DFT (LDA) run on NbOI2-structured monolayer NbOCl2, relaxed from a polar start (remark: not checked against measurements) finished: lattice constant along the metal-oxygen chain axis = 3.821 Å, lattice constant along the halogen-bridged axis = 6.590 Å, thickness measured from the bottom atomic plane to the top atomic plane = 3.85 angstrom, metal dimerization (long minus short metal-metal distance across the halogen bridges) = 0.776 Å, in-plane 2D electric polarization = 83 pC/m, Z_eff per metal atom over its polar displacement = 10.7 e